trigonal Pt₇Cu₂ in P3̄1m, No. 162, neutral missing copper atom (V_Cu), 27-atom cell / HSE06 / N(E) within ~0.4 eV of EF 0.672 states/eV per atom
MgIn2Bi in P4/mmm / HSE12s (remark: doubtful) / N(E) within ~0.4 eV of EF 0.395 states/eV per atom